bismuth oxyselenide (I4/mmm), (101) slab, 11.1 Å thick film / DFT-LDA / electron affinity 3.68 eV
manganese(II) sulfide (I-4m2) / revPBE / theoretical widest gap near the Fermi level 1.536 eV / theoretical gap between filled and empty levels 1.536 eV
C2TaY (R-3m), (11-20) slab, 4.9 Å thick film / DFT-LDA / density of states within about 0.2 eV of the Fermi level 0.502 states/eV per atom
Co4HfZrSi4 (C2/m), (010) surface, 3.7 Å film / DFT (PBE) / work function 4.66 eV
Cs2Te3 (Cmc21) / revTPSS (remark: doubtful: it includes the strain energy of another functional's geometry) / formation energy -0.82 eV per atom
Mo3S8Sn (P-6m2) / r2SCAN+D3(BJ) / density of states within about 0.4 eV of the Fermi level 0.044 states/eV per atom
NZr2 (P42/mnm), neutral missing nitrogen atom, 24-atom supercell / DFT (PBE) (remark: doubtful: the average over energy may be far from the value at the Fermi level itself, and can even change the other way) / density of states within about 0.4 eV of the Fermi level 0.622 states/eV per atom
AlCu (R-3m), (10-10) slab, 5.6 Å thick film / DFT (PBEsol) / work function 4.46 eV